formula & case & functional & remark & decadic logarithm of the rate coefficient in s⁻¹ for reaction out of the adsorbed state at 250 °C \\
\hline
bare W(110) & reaction [C4H9N]H* + Hf(NMe2)4 → [C4H9N]Hf(NMe2)3* + HNMe2 (Hf(NMe2)4 = tetrakis(dimethylamido)hafnium) at a full inhibitor layer of butylamine (bound by BuNH2 → C4H10N* + ½ H2; 6.1 per nm²), less one molecule per cell,, 1.48 nm² cell, gas at 10 Pa & transition-state theory on optB88-vdW//r²SCAN+rVV10 & not checked against measurements; from a constrained structure, not a true saddle; with estimated vibrations & -61.4 \\